Crystal, Symmetry, Case, Functional, Computed width of the largest electronic gap close to E_F [eV], Computed HOMO-LUMO energy gap ΔE_HL [eV], measured
orthorhombic strontium pyrotantalate (Sr2Ta2O7), Cmcm, "H_O defect (site 4 of 5), 1 out of 28", HSE06 hybrid DFT, 4.143, 0.000, undoped Sr2Ta2O7 (Cmcm): band gap 4.5 eV
MgCdSSe, P3m1, -, HSE12, 2.544, 2.544, -